First-principles data

- gas-phase dissociative ionization e⁻ + IrCp(CO)(SMe2) → IrCp(CO)⁺ + Me2S + 2 e⁻: ωB97M-V//ωB97X-D3(BJ) (remark: not checked against measurements) thermochemical threshold energy at 0 K 8.98 eV
- isolated nickel adatom on the (111) surface of copper subjected to 1.5% tensile biaxial strain: transition-state theory on RPBE with r2SCAN+rVV10's prefactor (remark: not checked against measurements; only a scale, as the barrier is under 3 kT) rate per path of hopping in the easiest direction (25 °C) 3.7e+11 s⁻¹, rate per path of hopping in the easiest direction (100 °C) 5.3e+11 s⁻¹, rate per path of hopping in the easiest direction (250 °C) 7.9e+11 s⁻¹, rate per path of hopping in the easiest direction (400 °C) 9.9e+11 s⁻¹
- (-111)-oriented monoclinic HfO2 after surface hydroxylation (2.3 × 10¹⁴ terminal and 2.3 × 10¹⁴ bridging OH groups/cm²), surface Hf atom (bonded to 6 O, and to F of the adsorbate; 1.6 Å below the adsorbate-free surface's top heavy atom; one of 2 alike) beside intact adsorbed WF6, θ = 0.76 nm⁻²: r2SCAN+rVV10 shortest bond length Hf-O 2.01 Å, longest bond length Hf-O 2.26 Å, bond length Hf-F (to the adsorbate) 2.09 Å
- HZO (HfZrO4) in P-1, As at an interstitial site (As_i), ordered phase of the alloy: HSE06 distance from the As atom to its nearest neighbour, O (charge +5) 1.75 Å, distance from the As atom to its nearest neighbour, O (charge +3) 1.72 Å, distance from the As atom to its nearest neighbour, O (charge +1) 2.05 Å, distance from the As atom to its nearest neighbour, O (charge -1) 1.90 Å, distance from the As atom to its nearest neighbour, Zr (charge -3) 2.49 Å
- SiH adsorbed on the Co/Si termination of CoSi(100): rev-vdW-DF2 (remark: this method missed its lab check) formation energy (against SiH4(g) and H2(g)) -0.48 eV
- amorphous 3:1:1 indium-gallium-zinc oxide, Zn atom (bonded to 5 O at 1.94 to 2.21 Å), quenched structure 2, no defects: HSE06 on r2SCAN geometries (remark: such values missed their lab check; a learned potential made the glass) quadrupole coupling C_Q of ⁶⁷Zn -14.5 MHz
- a-SiCN:H with 21 at.% H (modeled as Si46N32C26H28), one NH3 molecule, at one cell's limiting aperture, a ring window of 11 Si, 5 C and 6 N atoms, centered 1.79 Å from the closest atom of the undeformed glass, nearest contact H–N 1.85 Å: rev-vdW-DF2 on r2SCAN+rVV10 geometries (remark: not checked against measurements; the glass is a bond-switching model; for the intact gas, which may also react with the glass) barrier to permeation (highest point of the easiest path through the glass, relative to the free gas) 0.50 eV
- a-SiCN:H with 39 at.% H (modeled as Si36N22C28H54), one H2 molecule: rev-vdW-DF2 on r2SCAN+rVV10 geometries (remark: not checked against measurements; the glass is a bond-switching model; in some cells what the saddle joins is unconfirmed, or the top is approximate, as no saddle converged) barrier to permeation (highest point of the easiest path through the glass, relative to the free gas, median over 5 cells) 0.16 eV, barrier to diffusion (highest point of the easiest path through the glass, relative to the lowest site, median over 5 cells) 0.29 eV
- a-SiO2 surface, OH coverage 4.1 nm⁻², etch step (*O)2SiF(OH) + HF(g) + HF(g) → (*O)SiF2(OH) + *OH + HF(g) (HF breaking the Si-O back bond, with a second HF as the proton's relay), site with one Si atom initially bonded to one F (1.59 Å) and three O (1.59, 1.61, 1.63 Å), 1.45 nm² surface cell: transition-state theory on rev-vdW-DF2//r2SCAN+rVV10 (remark: r2SCAN+rVV10 missed its lab check on barriers; one patch of a glass that a learned potential made; one site of one small amorphous model; the reference surface relaxed to a lower form; the surface is metastable, as it has a lower form) log10 of the rate constant of crossing the barrier in s⁻¹ (from the adsorbed state, 25 °C) -1.6, log10 of the rate constant of crossing the barrier in s⁻¹ (from the adsorbed state, 250 °C) 3.9, log10 of the rate constant of crossing the barrier in s⁻¹ (from the adsorbed state, 600 °C) 6.8
- AlN(10-10), with one F on each top Al and one H on each top N, after replacing 3.2 N per nm² by 3 F each, reaction N(surface) + 3/2 F2(g) → 3 F(surface) + 1/2 N2(g), 0.93 nm² cell: RPBE//r2SCAN+rVV10 (remark: not checked against measurements; a rebuilt layer, which a real surface needn't reach) mean reaction energy (from zero up to this coverage) -9.40 eV
- elementary step Ni(CH2CHCH2)2* → Ni(CH2CHCH2)* + CH2CHCH2* on NiSi(111) with mixed Ni/Si termination: rev-vdW-DF2 (remark: this method puts whole depositions too far uphill) reaction energy (each species adsorbed separately) -1.67 eV
- 5-layer stack of BN in Ab Bc Ca Bc Ab stacking, stacking sequence read from the bottom up, capital letters denote anions: LDA (remark: not checked against measurements) valence band maximum relative to the vacuum above -6.137 eV, conduction band minimum relative to the vacuum above -2.151 eV
- •Ga≡N3 defect near the HfO2/GaN(0001) interface, 0.7 Å into the GaN from interface 1, the Ga face, (0001), of GaN against HfO2, total charge 0, reaction: Ga• + H2 → Ga-H + H: HSE06 (remark: one path at one site in one model; the end was held apart, and is no minimum; the released atom ends up bonded, not free; a doubtful saddle; no saddle lies above both ends; not checked against measurements) reverse barrier 0.00 eV
- β-phase Ga2O3 (C2/m) at a doping level of 3.2×10²¹ cm⁻³ (Hf substituting for 8.33% of the Ga atoms), neutral impurity under periodic boundary conditions, site surrounded by 6 O, cell held at the undoped r2SCAN lattice, without spin-orbit coupling: r2SCAN (remark: not checked against measurements) shift of the valence band edge on doping (aligned at the host's cores) -0.150 eV, spectral weight kept by the valence band edge 92 %, share of the valence band edge on Hf 0.2 %, shift of the conduction band edge on doping (aligned at the host's cores) 0.083 eV, spectral weight kept by the conduction band edge 95 %, share of the conduction band edge on Hf 2.2 %
- single hydrogen atom at an oxygen vacancy site in amorphous In-Ga-Zn oxide, cation ratio In:Ga:Zn = 1:3:2: HSE06 (remark: a learned potential made the glass; not checked against measurements) standard deviation over sites of the reaction energy per H of filling the vacancy from H2 gas (charge 0 when empty and +1 when filled, Fermi level at the conduction band minimum) 0.50 eV, standard deviation over sites of the reaction energy per H of filling the vacancy from H2 gas (charge +2 when empty and +1 when filled, Fermi level at the conduction band minimum) 0.59 eV
- the reaction MoOCl* → MoO* + Cl* on Mo(111): harmonic transition-state theory on RPBE//rev-vdW-DF2 log10 of the forward rate constant in s⁻¹ (200 °C) 9.7, log10 of the forward rate constant in s⁻¹ (300 °C) 10.2, log10 of the forward rate constant in s⁻¹ (400 °C) 10.6, log10 of the backward rate constant in s⁻¹ (300 °C, per site at unit coverages) 9.5
- gaseous CdH2⁺, doublet, cation of: cadmium dihydride: ωB97X-D3(BJ) Hirshfeld charge on the Cd atom 0.80 e, Hirshfeld charge on each H atom 0.10 e, Hirshfeld spin population on the Cd atom 0.18, Hirshfeld spin population on each H atom 0.41
- β-Si3N4(0001) with 6.0 NH2 and 6.0 NH per nm², etch step (*N)2(*NH)Si(NH2) + HF(g) + NH3(g) → (*N)2SiF(NH2)···*NH2 + NH3(g) (HF adding across the Si-N back bond (to *NH), with NH3 as the proton's relay), 1.50 nm² cell: r2SCAN+rVV10 (remark: this method missed its lab check on barriers; a lower path may exist) activation barrier (from the adsorbed state) 1.47 eV, transition-state energy (relative to the separated reactants) 0.22 eV, reverse barrier (from an intermediate) 0.84 eV, overall barrier (largest rise from any state to a later one, desorption included) 1.47 eV
- CH3N(CH2)CH2CH2N(CH3)CH3 adsorbed on the Al/Co termination of CoAl(110): RPBE//rev-vdW-DF2 (remark: the same calculation in rev-vdW-DF2 missed its lab check) formation energy (against CH4(g), NH3(g) and H2(g)) 7.82 eV
- O_i near the a-Al2O3/a-InGaZnO4 interface, 1.5 Å from interface 1 in a-InGaZnO4, bonded to 1 O for q = +2 and to 1 Al + 1 Ga for q = -2: TASK (remark: one site in one model; includes a wider rearrangement of the stack; not converged with the cell's size; its depth differs with its charge; the same calculation in HSE06 missed its lab check) effective correlation energy U (charge 0) 0.44 eV
- 4H-silicon carbide, Sr-for-C substitution (Sr_C), substitutional site 2a, coordination number 4 with Si ligands, mean bond length at the site 1.89 Å: G₀W₀@r2SCAN + r2SCAN relaxation energies (remark: a lower state may be missing; the host's gap may be too narrow; not converged with the cell's size; not checked against measurements) transition level above valence band (+2/+1) 2.05 eV
- the gas-phase dissociative ionization e⁻ + SnEt4 → SnEt3⁺ + C2H5 + 2 e⁻: r2SCAN-D4//ωB97X-D3(BJ) (remark: not checked against measurements) thermochemical threshold energy at 0 K 8.61 eV
- monoclinic Hf0.5Zr0.5O2, space group P21/c, doped with cobalt (3.12% of cation sites) and containing 1.56% compensating oxygen vacancies, cell and ions relaxed to zero stress, single Zr16Hf15CoO63 SQS cell: HSE06 mean static permittivity (at fixed strain) 17.9, lowest principal static permittivity (at fixed strain) 15.3, middle principal static permittivity (at fixed strain) 18.6, highest principal static permittivity (at fixed strain) 19.8
- CH2CNHCH2/Rh(111): RPBE//rev-vdW-DF2 (remark: the same calculation in rev-vdW-DF2 missed its lab check) formation energy (against CH4(g), NH3(g) and H2(g)) 4.29 eV